With r2SCAN+rVV10, we obtain for YAuSnTe3 [P21/m] a n(Y 4d) per atom summed over filled states of 2.0, a n(Au 5d) per atom summed over filled states of 9.7, an Au 5d-band center vs. VBM (occupied states) of -4.26 eV, a n(Sn 5s) per atom summed over filled states of 1.9, a Sn 5s-band center vs. VBM (occupied states) of -6.16 eV and a n(Sn 5p) per atom summed over filled states of 1.8.